Computed values

Cs6MgS4 (space group P63mc) by Pollmann-Büttner model on r²SCAN+rVV10, with the ions' screening → direct exciton binding energy including phonon screening 0.2545 eV, direct-exciton radius r_exc including lattice polarization 5.3 Å
Ba2OTe (space group P4/nmm) by Pollmann-Büttner model on r²SCAN+rVV10, with the ions' screening → direct exciton binding energy including phonon screening 0.0487 eV, direct-exciton radius r_exc including lattice polarization 12.6 Å